Simulation summary

the P42/mnm phase of SnO$_2$ containing 1.7×10²¹ sulfur atoms per cm³ in place of 3.12% of its oxygen atoms (periodic array of neutral dopants, at the undoped r2SCAN lattice, site symmetry m, no spin-orbit coupling) was studied in LAK on r2SCAN geometries (remark: not checked against measurements; another form is close in energy, and other methods may prefer it), where its shift of the conduction band minimum on doping, referenced to the host atomic cores equals 0.168 eV, its Bloch spectral weight of the CB edge equals 96 % and its fraction of the conduction band edge state on sulfur equals 2.2 %.
3C-SiC (space group F-43m) doped with 1.8×10²¹ cm⁻³ Sb occupying 3.7% of the C sites (periodic dopants in the neutral charge state, lattice vectors of the r2SCAN-relaxed undoped host, spin-orbit effects omitted) was studied in LAK on r2SCAN geometries (remark: not checked against measurements), where its shift of the conduction band minimum on doping, referenced to the host atomic cores equals -0.276 eV, its Bloch spectral weight of the CB edge equals 92 % and its fraction of the conduction band edge state on antimony equals 5.6 %.
the 3C polytype of SiC (F-43m) in which bismuth substitutes for 1.56% of the carbon atoms (7.6×10²⁰ dopants per cm³) (periodic dopants in the neutral charge state, lattice vectors of the r2SCAN-relaxed undoped host, spin-orbit effects omitted) was studied in TASK on r2SCAN geometries (remark: not checked against measurements), where its shift of the conduction band minimum on doping, referenced to the host atomic cores equals -0.108 eV, its Bloch spectral weight of the CB edge equals 97 % and its fraction of the conduction band edge state on bismuth equals 2.0 %.